Computed values

Crystal; Space group; Case; Method; Remark; Surface formation energy [J m⁻²]
PbBi3S6; Cmc21; (021) surface; r2SCAN+rVV10; -; 0.32
AgAlS2 (silver thioaluminate); P3m1, #156; (10-11) facet; r²SCAN; perhaps lowered by a distortion; 0.43
AuAg7Pd4 (001); P1, #1; -; r2SCAN+rVV10; -; 1.41
Te17Se12 (1-11); P1, #1; -; r2SCAN+rVV10; -; 0.25